Task: estimate the r²SCAN result for AuAg in P4/nmm, #129 (remark: doubtful).
Answer: Fermi-surface average of vF 10.50 10⁵ m/s

Task: estimate the PBEsol+D3 result for HgSbAs in P3m1, #156 (remark: doubtful).
Answer: Fermi-surface average of vF 8.539 10⁵ m/s

Q: What does GGA-PBEsol give for PdTe in F-43m (remark: doubtful)?
A: The Fermi-surface average of vF is 7.528 10⁵ m/s.

Task: estimate the HSE result for CsCl-type YSb in Pm-3m, #221 (remark: doubtful).
Answer: Fermi-surface average of vF 4.193 10⁵ m/s

Q: What does LDA give for WIrCoCu in F-43m, #216?
A: The Fermi-surface average of vF is 2.388 10⁵ m/s and the spin polarisation near the Fermi level is 16.59 %.

Q: What does r2SCAN+SOC give for CuSnBi in I4mm, #107 (remark: doubtful)?
A: The Fermi-surface average of vF is 9.029 10⁵ m/s.

Task: estimate the HSE result for Pt2CuGa in P4/mmm, #123 (remark: doubtful).
Answer: Fermi-surface average of vF 6.516 10⁵ m/s

Task: estimate the r²SCAN result for TlSb2 in P6/mmm, #191 (remark: doubtful).
Answer: Fermi-surface average of vF 10.26 10⁵ m/s